At the r²SCAN+SOC level, the (100) surface of CaPdPtGe2 [I-4m2] (6.4 Å film) shows a surface energy per unit area of 1.01 J m⁻².

According to vdW-DF2, the (10-10) facet of Y3Ni2AuIn3 [P-62m] (13.0 Å film) (remark: doubtful: it includes the strain energy of another functional's geometry) has a surface energy per unit area of 0.94 J m⁻².

At the MS1 level, the (110) facet of WPd2Ag [P4/mmm] (7.9 Å film) (remark: doubtful: it includes the strain energy of another functional's geometry) shows a surface energy per unit area of 1.97 J m⁻².

According to PBEsol, the (110) facet of Ti4IrAu [P4/mmm] (8.6 Å film) has a surface energy per unit area of 2.20 J m⁻².

According to r2SCAN, the (100) facet of Cd4HgSeTe4 [Imm2] (9.1 Å film) has a surface energy per unit area of 0.24 J m⁻².

According to LDA, the (110) facet of AgBO2 [I-42d] (14.8 Å film) (remark: doubtful: it includes the strain energy of another functional's geometry) has a surface energy per unit area of 0.78 J m⁻².

According to r²SCAN+rVV10, the (100) facet of CoPt2Ni [I4/mmm] (7.5 Å film) (remark: doubtful: it includes the strain energy of another functional's geometry) has a surface energy per unit area of 2.59 J m⁻².

According to LDA, the (100) facet of MgZn3O4 [Cmcm] (7.8 Å film) (remark: doubtful: it includes the strain energy of another functional's geometry) has a surface energy per unit area of 3.03 J m⁻².

According to r²SCAN+rVV10, the (100) facet of ScZn2Ga2 [I4/mmm] (5.9 Å film) has a surface energy per unit area of 1.57 J m⁻².

According to r2SCAN, the (100) facet of CaPd4Bi2 [P42/mnm] (12.0 Å film) has a surface energy per unit area of 0.78 J m⁻².

According to PBEsol, the (11-20) surface of BaPd2Au [R-3m] (6.9 Å film) has a surface energy per unit area of 1.03 J m⁻².

At the PBEsol level, the (110) facet of Sc2TiZn3 [P4/mmm] (4.6 Å film) shows a surface energy per unit area of 1.62 J m⁻².